Calculated properties

crystal & space group & theory & volume [Å³/atom] \\
\hline
CdLa$_3$O & #221 & vdW-DF2 & 28.4 \\
K$_2$TlGaSe$_6$ & #8 & PBEsol & 28.0 \\